Within r²SCAN+rVV10, an unsupported 6-cation-layer ZrO2 (101) slab cleaved from the tetragonal P42/nmc phase (3.6 × 3.6 × 5.2 Å cell setting, bare surfaces, 1 Zr replaced by Mg in the topmost cation layer and 1 O removed from the slab per 45 Å² cell) (remark: not checked against measurements) is found to have a Mg dopant solution energy vs. rock-salt MgO taken in and monoclinic ZrO2 expelled of 0.303 eV per Mg and a doping-induced shift of the dopant-side vacuum level relative to the far-side vacuum level of -0.22 eV.